| Compound | Space group | Method | Result |
|---|---|---|---|
| Ta5VC4 | P-3m1 | DFT-PBE | density of states within about 0.2 eV of the Fermi energy 0.640 states/eV per atom |
| hcp elemental tin | P6_3/mmc | DFT-PBEsol | density of states within about 0.2 eV of the Fermi energy 0.501 states/eV per atom; mean Fermi speed 13.02 10⁵ m/s; ΔE relative to I4/mmm -1.99 meV per atom |